First-principles data

formula & space group & case & functional & remark & conduction-band effective mass [m0] \\
\hline
Al$_{4}$P$_{3}$As & Amm2, no. 38 & +2.4% uniaxial strain along [010] & LDA & doubtful & 0.33 \\
SiGe & P2$_{1}$/m, no. 11 & - & r²SCAN & - & 0.26 \\
Ga3AlO6 & Cm & - & LDA & - & 0.28 \\
Cd$_{3}$Al$_{3}$InSc$_{2}$O$_{12}$ & Cm, no. 8 & on the lattice of Sc2InAl3Mg3O12 & PBEsol & - & 0.42 \\